{"compound": "AsSbOS2", "space_group": "P4/nmm", "method": "r2SCAN+D3(BJ)", "formation energy per atom [eV atom⁻¹]": -0.37}